Simulation summary

* amorphous SiO2 with 2.1 OSiMe3 and 2.1 OH per nm², band of the antisymmetric Si-O stretch of O bonded to two Si (the 3rd highest in wavenumber of 3 such; one mode per cell), 1.5 nm² cell: DFT-PBEsol (remark: not checked against measurements; one small patch, and a learned potential made the glass; rough, from few k-points) infrared band strength per cell, summed over the two in-plane axes 280 km/mol
* amorphous In-Zn oxide (In:Zn = 1:3), Zn atom (neighbours O at 1.92, 1.93 and 2.03 Å; nearest metal Zn at 2.59 Å; 1.8 Å from the defect) with the most spin in its sphere at an O vacancy (charge +1; the missing O was bonded to 2 In and 2 Zn; nearest metals Zn at 1.8 Å, Zn at 2.3 Å, In at 2.4 Å, In at 2.6 Å and Zn at 2.8 Å): LAK on r²SCAN geometries (remark: a learned potential made the glass; it may ionize in a larger cell; this form is never the stable one in HSE06) s contribution to the local spin moment in the PAW sphere 0.083 electrons, p-electron spin moment of the atom within its PAW sphere 0.067 electrons, d-orbital spin population in the atom's PAW sphere -0.010 electrons
* decomposition of surface-bound CFO to surface-bound CF and oxygen adatom on Co(0001): harmonic transition-state theory on RPBE//rev-vdW-DF2 decadic logarithm of the forward rate coefficient in s⁻¹ at 200 °C 0.4, decadic logarithm of the forward rate coefficient in s⁻¹ at 300 °C 2.5, decadic logarithm of the forward rate coefficient in s⁻¹ at 400 °C 4.0, log10 of the reverse rate constant in s⁻¹ at 300 °C, per site at unit coverages 0.3
* gas-phase dissociative ionization e⁻ + AsEt3 → AsEt2⁺ + C2H5 + 2 e⁻: B2GP-PLYP-D3(BJ)//ωB97X-D3(BJ) (remark: not checked against measurements) thermochemical threshold at 0 K 10.02 eV
* amorphous Si3N4 surface with 4.3 NH2 nm⁻² and 4.3 NH nm⁻², reaction N-H* + MoCl5 → N-MoCl4* + HCl at a full inhibitor layer of butylamine (bound by BuNH2 → C4H11N*; 1.7 per nm²), A = 1.16 nm², P = 10 Pa: transition-state theory on optB88-vdW//r²SCAN+rVV10 (remark: not checked against measurements; an unconfirmed saddle; its edge-sharing tetrahedra may be unusually reactive; one patch of a glass that a learned potential made; the separated products may be too high; the slab has a lower form; with estimated vibrations) log10(r_net / s⁻¹) per site at 250 °C, competing reactions neglected 4.1, log10(r_net / s⁻¹) per site at 400 °C, competing reactions neglected 4.1, log10(r_net / s⁻¹) per site at 550 °C, competing reactions neglected 4.0
* a-InGaZnO4 obtained at a quenching rate of 270 K ps⁻¹, O atom (bonded to 1 In, 2 Ga and 1 Zn; to 1 In and 2 Ga without the defect; 3.03 Å from the defect) at an O vacancy (charge 0; the missing O was bonded to 1 In and 2 Ga; nearest metals Ga at 1.4 Å, Ga at 1.5 Å, In at 2.3 Å, In at 3.3 Å and In at 3.7 Å): DFT-r2SCAN (remark: not checked against measurements; a learned potential made the glass; includes a lasting rearrangement of the glass; with the core hole its sign may differ) O 1s binding energy shift in the initial-state approximation, relative to the O mean in the pristine film 0.60 eV, O 1s binding energy shift in the initial-state approximation, relative to the same atom without the defect 0.26 eV
* 4H-silicon carbide, interstitial W atom, net magnetization 1 μB (q = +3), 0 μB (q = +2): HISS (remark: such values missed their lab check) Franck–Condon energy EFC in final charge state +3, from the ground-state geometry of initial charge state +2 0.42 eV, HR factor, q = +3, starting at the q = +2 geometry 12, effective phonon energy ħΩ in charge state +3, along the +3/+2 configuration coordinate 29 meV, Franck–Condon energy EFC in final charge state +2, from the ground-state geometry of initial charge state +3 0.46 eV, HR factor, q = +2, starting at the q = +3 geometry 13, effective phonon energy ħΩ in charge state +2, along the +3/+2 configuration coordinate 30 meV
* Al2Ca intermetallic (Fd-3m, cubic), Ca randomly substituted for Al, concentration 9% on the aluminum sublattice, 5.9 per 100 sites overall: DFT-PBEsol closest Ca···Ca contact 3.01 Å, d_min(Ca–Al) 2.89 Å, closest Al···Al contact 2.61 Å